DFT results

[PBEsol] Cd4 S1 Se2 Te1 (P-4m2): wavenumber of the lowest-lying optical phonon at the Brillouin zone centre (negative if imaginary) = 27.91 cm-1